First-principles data

r2SCAN+rVV10 with HSE06 band edges predicts that the HfO2(111) (baddeleyite structure)–Cu(111) interface has a Schottky barrier height for electrons of 1.81 eV. r2SCAN+rVV10 predicts that the trigonal Te(10-10)/cubic CdSe(110) interface, lattice match 2 has an ideal work of separation (W_sep) of 0.224 J/m^2, a shortest distance across the interface of 3.20 Å and an interface dipole Δ of -0.217 eV. r2SCAN+rVV10 predicts that the δ-NbN(100)/orthorhombic Si2CN4(100) interface (remark: this method failed a lab check: work of separation) has an ideal work of separation (W_sep) of 1.64 J/m^2. r2SCAN with HSE06 band edges predicts that the interface between Au3W and a-SiO2 (remark: a learned potential made the glass; doubtful) has a Schottky barrier height for holes of 4.45 eV.